First-principles data

Crystal, Symmetry, Method, Sizes of the largest moments within atomic spheres (Ti) [μB]
Ac3Al2TiO9, C2/m, HSE, 0.68